Computed values

Within MACE-MPA-0 (machine-learned potential), Au5 Cu1 (P2/m, No. 10) is found to have a formation enthalpy of -0.01 eV per atom.